Formula; Symmetry; Functional; Result
Cs2LiTiSb2; Ibam; r2SCAN+rVV10 shifted to the HSE06 gap; "n(0) 2.67; high-frequency dielectric constant 7.15; n(589 nm) 3.37; optical anisotropy Δn in the long-wavelength limit 0.408; optical birefringence at 589 nm 1.130; absorption threshold for vertical transitions at α = 1 μm⁻¹ 1.38 eV"
NiC4O4·4H2O; C2/c; r2SCAN+U+rVV10; "average Bader volume per Ni atom 8.8 Å^3; average Bader volume per H atom 1.8 Å^3; average Bader volume per C atom 7.2 Å^3; average Bader volume per O atom 16.4 Å^3"